DFT results

ordered Si0.5Ge0.25Sn0.25 in R3m, +0.8% (0001) biaxial strain by PBEsol → computed band gap 0.00 eV
SrAg2Ga2 in I4/mmm by HSE06 → computed band gap 0.00 eV
K2NbF4 in I4/mmm by r2SCAN → computed band gap 0.00 eV
SrMgCdN2 in I4mm by HSE12s → computed band gap 0.74 eV
ordered AlP0.5Sb0.5 in P-4m2, +1% (110) biaxial strain by HSE06 → computed band gap 1.18 eV
β-MoB by revTPSS → computed band gap 0.00 eV [experiment: band gap 0 eV (β, metallic, no gap)]
In2GaF5 in I4mm, uniaxially strained by -1% along [110] by r2SCAN+rVV10 → computed band gap 2.70 eV
In4GaN3As2 in R3m by HISS+SOC → computed band gap 0.00 eV
HgZnCdSe3 in Cc by DD-r2SCANH → computed band gap 1.24 eV
Sr2IrH5 in I4mm, uniaxially strained by +2.4% along [001] by GW (G₀W₀@HSE06) → computed band gap 1.94 eV
Ba2CdSe2F2 in P-4m2 by HSE06 → computed band gap 2.90 eV
body-centered cubic Nb, +1% (001) biaxial strain by PBEsol → computed band gap 0.00 eV [experiment: unstrained Nb (Im-3m): band gap 0 eV (a metal, no gap)]